r2SCAN run on Mn-doped 4H-SiC (P6₃mc, 3.0×10²¹ cm⁻³, 6.25% of C sites substituted), ordered neutral dopant array, h-type site with 4 silicon neighbours, undoped r2SCAN cell, mirror (m) site symmetry, no spin-orbit coupling (remark: not checked against measurements; another form is close in energy, and other methods may prefer it) finished: calculated mean energy of the fourth-lowest minority-spin impurity band in the gap (above the valence band edge) = 1.74 eV, calculated bottom of the fourth-lowest minority-spin impurity band in the gap (above the valence band edge) = 1.38 eV, calculated top of the fourth-lowest minority-spin impurity band in the gap (above the valence band edge) = 1.94 eV, filling of the fourth-lowest minority-spin impurity band in the gap = 100 %, share on Mn of the fourth-lowest minority-spin impurity band in the gap = 75 %, share on Mn's neighbors of the fourth-lowest minority-spin impurity band in the gap = 9.0 %